[r²SCAN shifted to the HSE06 gap] Ga2P3O9F3 in P63/m: no(589 nm) = 1.55, refractive index at 589 nm for light polarized along c = 1.58
[r²SCAN+U shifted to the HSE06 gap] MgNiP2O7 in P21/c: refractive index at 589 nm normal to the ab plane = 1.66, refractive index for 589 nm light polarised parallel to the a-axis = 1.67, n (E ∥ b, λ = 589 nm) = 1.68
[r²SCAN+rVV10 shifted to the HSE06 gap] monoclinic CaNd2Po4 in P2/m: n(589 nm) nearly ⊥ bc = 3.84, n (E ∥ b, λ = 589 nm) = 4.34, index of refraction at 589 nm for light polarized 10° from the c-axis = 4.66
[r²SCAN+U shifted to the HSE06 gap] trigonal CeCl6MgRb in P-31c: no(589 nm) = 1.57, refractive index at 589 nm for light polarized along c = 1.54
[r²SCAN shifted to the HSE06 gap] tetragonal Ac2O2Te in I4/mmm: no(589 nm) = 2.55, refractive index at 589 nm for light polarized along c = 2.39
[r²SCAN+rVV10 shifted to the HSE06 gap] C18H14Cl4CuN4O10 in P-1: refractive index at 589 nm for light polarized at 48° to a = 1.73, index of refraction at 589 nm for light polarized 20° from the c-axis = 1.99, index of refraction at 44° to the b-axis for a wavelength of 589 nm = 2.54
[r²SCAN+U shifted to the HSE06 gap] triclinic NaO6V3 in P-1: index of refraction at 38° to the b-axis for a wavelength of 589 nm = 2.78, refractive index at 589 nm for light polarized at 14° to a = 2.47, index of refraction at 589 nm for light polarized 23° from the c-axis = 2.74
[r²SCAN+rVV10 shifted to the HSE06 gap] orthorhombic ordered CsLi2Sb0.5As0.5 in Pmm2: refractive index for 589 nm light polarised parallel to the a-axis = 2.75, n (E ∥ b, λ = 589 nm) = 3.10, refractive index at 589 nm for light polarized along c = 3.05
[r²SCAN+U+rVV10 shifted to the HSE06 gap] KMnCrCl6 in P-31c: no(589 nm) = 1.81, refractive index at 589 nm for light polarized along c = 1.78
[r²SCAN shifted to the HSE06 gap] triclinic Ca4K2O21Si8 in P-1: index of refraction at 31° to the b-axis for a wavelength of 589 nm = 1.58, refractive index n for 589 nm light polarised almost normal to the a–b plane = 1.59, refractive index at 589 nm for light polarized at 13° to a = 1.59
[r²SCAN shifted to the HSE06 gap] orthorhombic BrLi7N2 in Cmmm: refractive index for 589 nm light polarised parallel to the a-axis = 2.14, n (E ∥ b, λ = 589 nm) = 2.17, refractive index at 589 nm for light polarized along c = 2.14
[r²SCAN shifted to the HSE06 gap] 6H-zinc selenide: no(589 nm) = 2.62, refractive index at 589 nm for light polarized along c = 2.63 [experiment: ZnSe (F-43m): refractive index 2.61 (at 600 nm), refractive index 2.66 (at 588 nm)]
[r²SCAN shifted to the HSE06 gap] orthorhombic HfLiO4Sc in Imma: refractive index for 589 nm light polarised parallel to the a-axis = 1.90, n (E ∥ b, λ = 589 nm) = 1.93, refractive index at 589 nm for light polarized along c = 1.91
[r²SCAN shifted to the HSE06 gap] NaNdO2 in I41/amd: no(589 nm) = 1.89, refractive index at 589 nm for light polarized along c = 1.92
[r²SCAN shifted to the HSE06 gap] tetragonal F5Fr2KOZr in I4mm: no(589 nm) = 1.58, refractive index at 589 nm for light polarized along c = 1.66
[r²SCAN shifted to the HSE06 gap] EuDy2S4 in Pnma: refractive index for 589 nm light polarised parallel to the a-axis = 2.57, n (E ∥ b, λ = 589 nm) = 2.28, refractive index at 589 nm for light polarized along c = 2.46